First-principles data

[r²SCAN+U] gamma-FeO(OH) (Cmc2₁), element: Li: gravimetric capacity when filled with Li = 145 mAh/g
[r²SCAN+U] Fe₂W₂MoO₁₂ (P2₁/c): gravimetric capacity when filled with Li = 35 mAh/g
[r²SCAN+U] V₂Si₄O₁₃ (C2): gravimetric capacity when filled with Li = 123 mAh/g